amorphous In-Ga-Zn oxide (In:Ga:Zn = 2:1:2), Zn atom (bonded to 4 O at 1.96 to 2.04 Å), defect-free, quenched sample 3
functional: DFT-r2SCAN
remark: such values missed their lab check; a learned potential made the glass
C_Q (e²qQ/h) of ⁶⁷Zn: 10.7 MHz
quadrupole asymmetry parameter η: 0.17

clean (110) surface of molybdenum, F atom (bonded to 3 Mo of the surface) of reacted CF2 (split into CF (on Mo) and F (on Mo)), adsorbate coverage of 0.89 per nm²
functional: r2SCAN ΔSCF on r2SCAN+rVV10 geometries
remark: not checked against measurements; other products may be lower
ΔBE(F 1s) vs. F bonded to C in CF2(g) (adsorbate-free surface work function Φ added): -6.21 eV
F 1s XPS shift due to initial-state effects, relative to C-bound F in CF2 vapor, after adding the work function of the surface without adsorbate: -1.69 eV
final-state contribution to the F 1s core-level shift relative to F bonded to C in gas-phase CF2, with the work function of the adsorbate-free surface added: -4.52 eV

free-standing (01-11) film of 6 cation layers cut from hexagonal (P-3m1) La2O3, indices based on a 3.9 × 3.9 × 6.1 Å unit cell, 2×1 supercell, coverage of 5 H2O per 55 Å² on each side
functional: r2SCAN+rVV10
remark: not checked against measurements
layer-resolved ECoN averaged over both slab faces, cation layer 1 from the surface: 7.0
layer-resolved ECoN averaged over both slab faces, cation layer 2 from the surface: 6.0
layer-resolved ECoN averaged over both slab faces, cation layer 3 from the surface: 5.9

W (space group Im-3m), W vacancy at the 1/2⟨111⟩ 71° mixed dislocation, Burgers vector 1/2⟨111⟩, line along ⟨111⟩, glide plane (110), one defect per 8.2 Å of line
functional: r2SCAN on PBEsol geometries
remark: this method missed its lab check
binding energy to the dislocation (positive = attractive): 2.15 eV

reaction Ru(Me-amd)(CO)2* → Ru(Me-amd)(CO)* + CO* on Al-terminated RuAl(100), Me-amd: N,N'-dimethylacetamidinate
functional: harmonic transition-state theory on optB88-vdW//rev-vdW-DF2
remark: the same calculation in rev-vdW-DF2 missed its lab check on barriers; the saddle has no imaginary mode on a rigid slab; the barrier may be too low, as DFT didn't follow the whole path
log₁₀ of the forward rate constant k_f (s⁻¹) at 200 °C: -2.0
log₁₀ of the forward rate constant k_f (s⁻¹) at 300 °C: 0.6
log₁₀ of the forward rate constant k_f (s⁻¹) at 400 °C: 2.5
log10(k_rev/s⁻¹) at 300 °C, per site at unit coverages: 4.5

reaction PtBr2(CO)2(g) → PtBr2(CO)(g) + CO(g)
functional: B2GP-PLYP-D3(BJ)//ωB97X-D3(BJ)
remark: not checked against measurements
bond dissociation energy (BDE) at 0 K: 1.83 eV

bare (010) surface of NiSi (space group Pnma, b < a and b < c), surface Ni atom (bonded to 4 Si, and to Xe of the adsorbate; 0.1 Å above the adsorbate-free surface's top heavy atom) beside reacted XeF2 (split into Xe (on Ni) and 2 × F (on Si)), adsorbate coverage of 0.89 per nm²
functional: r2SCAN+rVV10
remark: the thin slab distorts; the surface is metastable, as it has a lower form; other products may be lower
min. Ni-Si bond distance: 2.21 Å
length of the longest nickel–silicon bond: 2.35 Å
nickel–xenon bond distance to the adsorbate: 2.91 Å

gas-phase reaction Nb(NtBu)(NEt2)3 + H2 → Nb(NtBu)H(NEt2)2 + HNEt2
functional: transition-state theory on ωB97M(2)//PBE0-D3(BJ)
remark: not checked against measurements
lg(k′/s⁻¹) at 200 °C and 100 Pa coreactant partial pressure, pseudo-first-order: -9.5
lg(k′/s⁻¹) at 300 °C and 100 Pa coreactant partial pressure, pseudo-first-order: -7.3
lg(k′/s⁻¹) at 400 °C and 100 Pa coreactant partial pressure, pseudo-first-order: -5.7

non-crystalline InGaZnO4, Ga atom (bonded to 4 O at 1.82 to 1.85 Å), melt-quench model no. 2, without defects
functional: LAK on r2SCAN geometries
remark: such values missed their lab check; a learned potential made the glass; the sign means little, as η is near 1
quadrupole interaction constant C_Q of the ⁷¹Ga nucleus: 11.3 MHz

α-quartz SiO2(0001) with 9.7 geminal silanols per nm², then modified (added HF: 0.7 per nm²), recoil ejection of F from the surface, F atom 2.44 Å below the topmost atom, with 1 F-Si bond to the surface, 10.22 eV recoil along the outward surface normal, 1.44 nm² cell, 0 K, single trajectory
functional: r2SCAN molecular dynamics
instantaneous restoring force experienced by F at time 5.39 fs: 3.87 eV/Å
instantaneous restoring force experienced by F at time 11.33 fs: 4.33 eV/Å
instantaneous restoring force experienced by F at time 16.97 fs: 3.66 eV/Å
instantaneous restoring force experienced by F at time 25.81 fs: 2.52 eV/Å
instantaneous restoring force experienced by F at time 34.54 fs: 1.41 eV/Å
instantaneous restoring force experienced by F at time 45.2 fs: 0.71 eV/Å

H_i at the Si3N4/GaN interface for both polarities of GaN, in amorphous Si3N4, 1.8 Å from interface 2 with N-face GaN(000-1), bonded to 1 N in charge state +1 and to 1 Si in charge state -1
functional: DFT-HSE06
remark: one site in one model; one charge is only metastable; the H stays a proton, with its electrons on the stack's own atoms; this method missed its lab check; includes rebonding
position of the vertical 0 → +1 level above the top of the valence band of GaN: 1.50 eV
relaxation energy after the vertical transition from charge 0 to +1: 2.36 eV
mass-weighted structural difference between the equilibrium geometries in charge states +1 and 0: 4.4 amu^½ Å

reaction Mo(cyclo[CCHCHCHCH])(Cp)* → Mo(Cp)* + cyclo[CCHCHCHCH]* on Si-terminated Mo3Si(110)
functional: harmonic transition-state theory on RPBE//rev-vdW-DF2
log₁₀ of the forward rate constant k_f (s⁻¹) at 200 °C: 4.7
log₁₀ of the forward rate constant k_f (s⁻¹) at 300 °C: 6.2
log₁₀ of the forward rate constant k_f (s⁻¹) at 400 °C: 7.2
log10(k_rev/s⁻¹) at 300 °C, per site at unit coverages: 2.0

β-ZrF4(100) with one added ZrF4 unit, ligand transfer F* + Al(CH3)3 → CH3* + AlF(CH3)2, which hands CH3 to the added Zr atom (originally bonded to 6 F), simulation cell with a 1.54 nm² cross-section parallel to the surface
functional: r2SCAN+rVV10
remark: the product has a lower form
length of the C–Zr bond formed in the reaction, in the product geometry: 2.17 Å

beta-Ga2O3 (space group C2/m), Ti on Ga's site next to interstitial O, in its lowest form at each charge
functional: DFT-HSE06
remark: it may have changed its form; not checked against measurements
(+1/-1) charge transition level above the VBM at -2% biaxial strain in the (001) plane: 2.505 eV
(+1/-1) charge transition level above the VBM at +2% biaxial strain in the (001) plane: 2.275 eV

gas-phase dissociative ionization e⁻ + Ni(CNMe) → Ni⁺ + CNMe + 2 e⁻, CNMe: methyl isocyanide
functional: r2SCAN-D4//ωB97X-D3(BJ)
remark: not checked against measurements
thermochemical threshold E_th(0 K): 10.20 eV

the gas-phase dissociative electron attachment e⁻ + TaF(OH) → Ta(OH) + F⁻
functional: PBE0-D3(BJ)//ωB97X-D3(BJ)
remark: not checked against measurements; a ground state's spin is unsure
thermochemical threshold E_th(0 K): 3.55 eV

asymmetric 48.2° grain boundary (5 -7 1)/(-1 -1 1) (Σ15) in fcc Ir
functional: r2SCAN + Landauer transport
remark: this method missed its lab check
Sharvin-corrected specific resistance: 0.601 fΩ m²
R̄ (incident from (5 -7 1) grain): 55.6 %
R̄ (incident from (-1 -1 1) grain): 52.5 %
area-normalized Landauer conductance: 0.8989 ×10¹⁵ S/m²

monoclinic ZrO2, zirconium interstitial, charge -1, spin 1/2, about C1 symmetry, nucleus: Zr with 7 O at 2.04 to 2.29 Å, 3.37 Å from the atom with the most spin
functional: r2SCAN on HSE06 geometries
remark: hardly checked against measurements for such a metal; the orbital term is left out, and may be large; the isotropic part lacks core polarization; in a test radical the isotropic part was over 25% off the all-electron value
anisotropic component (A∥ − A_iso)/2 of the ⁹¹Zr hyperfine tensor: -0.33 MHz

dissociation of adsorbed HI into adsorbed H and I on Al-terminated Al3Ta(110)
functional: rev-vdW-DF2
remark: this method missed its lab check; no saddle, as the path falls straight to the products; the top lies below the separated reactants or products
barrier along the proposed path, relative to the adsorbed reactant: -0.02 eV
energy of the highest point on the proposed path relative to the gas-phase reactant: -0.35 eV

inward migration of O at the Si-terminated t-WSi2(112) surface, O areal density 1.2 nm⁻², initial state: most stable surface site, final state: most stable subsurface site no deeper than 2.15 Å
functional: BEEF-vdW on rescaled rev-vdW-DF2 geometries
remark: not checked against measurements
energy barrier for the entire pathway, neglecting zero-point vibrational energy: 2.87 eV

gaseous In(iPr)3, name: triisopropylindium
functional: B2GP-PLYP-D3(BJ)//ωB97X-D3(BJ)
remark: not checked against measurements
ionization energy without geometry relaxation: 7.73 eV
adiabatic ionization energy: 6.87 eV
EA_adiab: 0.47 eV
VDE of the anion: 1.09 eV

monoclinic HfO2 (space group P21/c), carbon at the oxygen position, 3-fold Hf-coordinated O site, mean distance 2.08 Å, total magnetic moment 1 μB for q = +5 and 0 μB for q = +4
functional: DFT-HSE06
remark: it has rearranged away from the named sites; one charge is never the lowest (negative U); such energies were too low in their lab check
vertical transition energy for radiative electron capture, initial charge state +5: 1.41 eV

hydroxyl-covered wurtzite-type ZnO(0001) bearing 5.6 bridge-bonded OH groups per square nanometer, Al atom (in C2H6Al; bonded to 2 C, and to 2 O of the surface) of reacted AlMe2Cl (split into C2H6Al (on O) and Cl (on Zn)), adsorbate coverage of 0.92 per nm²
functional: HSE06 ΔSCF on r2SCAN+rVV10 geometries
remark: not checked against measurements; the slab has an unscreened polarization field; other products may be lower
Al 2p3/2 core-level shift with respect to Al bound to 2 C and Cl in gaseous dimethylaluminum chloride: -4.60 eV

a-In-Zn-O (cation ratio In:Zn = 1:3), In atom (bonded to 5 O at 2.05 to 2.40 Å), melt-quench model no. 2, without defects
functional: DFT-r2SCAN
remark: such values missed their lab check, which had only other elements; a learned potential made the glass
nuclear quadrupole interaction constant C_Q(¹¹⁵In): -166 MHz
quadrupole asymmetry parameter η: 0.65

H–Si(110) (one Si–H bond per surface Si), band of the antisymmetric Hf-Cl stretch of Cl bonded to Hf (2 modes per cell) at the reacting site after the step Si-H* + HfCl4 → Si-HfCl3* + HCl, cell covering 1.3 square nanometres
functional: r2SCAN+rVV10
remark: the product may have lower forms
mean length of the bonds involved in the stretch: 2.300 Å
Cartesian interatomic force constant along the bond: 16.2 eV/Å²

an O vacancy in amorphous In-Ga oxide (In:Ga = 1:2), 180-atom sample no. 7
functional: DFT-HSE06
remark: a learned potential made the glass; not checked against measurements; the RPA puts such levels lower in energy
energy separation E_C − E_T for the +2/0 transition between the lowest-energy sites of the two charge states: -0.20 eV

HfZrO4 (space group P21), yttrium at the zirconium position, atomically ordered alloy, each species in equilibrium with its pure elemental phase
functional: rev-vdW-DF2 with HSE06 band edges
remark: not checked against measurements
energy of defect formation with the Fermi level at the gap centre: 0.36 eV
stable charge state q at midgap E_F: -1 e

Sb on In's site beside a vacancy of Se in free-standing monolayer InSe
functional: dielectric-dependent range-separated hybrid r2SCAN
remark: such values missed their lab check
(2+/1+) level relative to the valence band maximum: 0.77 eV
(2+/1+) level's depth below the conduction band minimum: 2.41 eV
CTL (+2/+1) w.r.t. vacuum: -6.18 eV
(1+/0) level relative to the valence band maximum: 1.12 eV
(1+/0) level's depth below the conduction band minimum: 2.06 eV
CTL (+1/0) w.r.t. vacuum: -5.83 eV

adsorbate-free Ru(0001), etch step CF4(g) → CF3 (on 1 Ru) + F (on 3 Ru) (CF4 breaking its C-F bond), simulation cell with a 1.01 nm² cross-section parallel to the surface
functional: RPBE//r2SCAN+rVV10
remark: not checked against measurements
adsorption energy before reaction (negative if bound): 0.19 eV
reaction energy referenced to the separated reactants: 0.17 eV

Ti5Si3 (space group P63/mcm), ruthenium in an interstitial position
functional: DFT-r2SCAN
magnetic moment on the Ru atom: 0.0 Bohr magnetons
relaxation volume ΔV_rel: 15.6 Å^3
shortest ruthenium-titanium distance: 2.23 Å

tetragonal (P42/nmc) phase of Hf0.5Zr0.5O2 doped with Be on 3.12% of cation sites, with 1.56% of the O sites vacant for charge compensation, polar-phase (111) in-plane lattice, ε_∥ = -2%, this phase in its lowest-energy epitaxial orientation, single quasirandom Zr16Hf15BeO63 supercell
functional: r2SCAN+rVV10
remark: the tetragonal cell is distorted, and is tetragonal only on average
cell volume normalised by the number of cation sites: 33.35 Å^3
average in-plane stress (positive = tensile, negative = compressive): -1.2 GPa

C40 TaSi2 (space group P6422)
functional: rev-vdW-DF2
ΔH_f(298 K), harmonic approximation: -0.442 eV per atom